Computed values

## HfTe3 (hafnium tritelluride) (P2_1/m), (001)-oriented surface
r2SCAN+D4 results
surface formation energy: 0.2 J/m^2

## Ge2TeS (100) surface (P2_1/m)
r²SCAN results
surface formation energy: 0.0 J/m^2

## La-Pt-Zn compound LaPt2Zn4 (P4_2/mnm), (110)-oriented surface
r²SCAN results
surface formation energy: 1.2 J/m^2

## zinc indium tin phosphide (ZnIn2SnP4) (I-4), (101)-oriented surface
r2SCAN+rVV10 results
surface formation energy: 1.0 J/m^2